Simulation summary

Formula & Symmetry & System & Functional & Result \\
\hline
Mn4Pt5Ni7 & Cmm2 & - & PBE & density of electronic states g(E) within roughly 0.4 eV on either side of the Fermi level 0.920 states/eV per atom; spin polarization near E_F 13.77 %; maximum atom-resolved spin moment 3.336 μB \\
Mo3Re & P4/mmm & neutral Mo vacancy (next to 4 Mo and 4 Re), 32-atom cell & PBEsol & density of electronic states g(E) within roughly 0.4 eV on either side of the Fermi level 0.773 states/eV per atom \\
ThCr2Si2-type BaRu2As2 & - & - & PBE & density of electronic states g(E) within roughly 0.4 eV on either side of the Fermi level 0.413 states/eV per atom \\
TaWS2Se2 & P3m1 & neutral S vacancy (next to 3 W), 24-atom cell & LDA & density of electronic states g(E) within roughly 0.4 eV on either side of the Fermi level 0.412 states/eV per atom \\
ordered TiSi0.5Ge0.5 & C2/m & neutral Ti-on-Ge antisite defect, under +2.4% of biaxial strain in the (001) plane (on the ordered crystal's own axes), 36-atom cell & PBE & density of electronic states g(E) within roughly 0.4 eV on either side of the Fermi level 0.720 states/eV per atom \\
ScAu3 & P63/mmc & neutral Au interstitial, 24-atom cell & RPBE & density of electronic states g(E) within roughly 0.4 eV on either side of the Fermi level 0.486 states/eV per atom \\
NbW3S4Se4 & Pm & neutral Se vacancy (site 1 of 4), 24-atom cell & GFN1-xTB (tight binding) & density of electronic states g(E) within roughly 0.4 eV on either side of the Fermi level 0.364 states/eV per atom \\
ordered Hf0.5Zr0.5N & R-3m & Zr-site Pb, 1 in 7 & LDA & density of electronic states g(E) within roughly 0.4 eV on either side of the Fermi level 0.284 states/eV per atom \\